compound & system & functional & highest occupied level of the slab (before the step, relative to vacuum) [eV] & lowest unoccupied level of the slab (before the step, relative to vacuum) [eV] & change in the cell's outward dipole (at the transition state, from the surface before the step) [e Å] & Hirshfeld charge of the reacting Si atom (at the transition state) [e] \\
\hline
α-cristobalite SiO2(101) with 4.9 single silanols per nm² & reaction O-SiHCl2* + N2O → O-SiCl2(OH)* + N2 (oxidant's insertion; following O-H* + SiHCl3 → O-SiHCl2* + HCl; the grafted Si is bonded to one O of the surface), 1.63 nm² cell & r2SCAN+rVV10 & -8.08 & -1.37 & -0.03 & 0.39 \\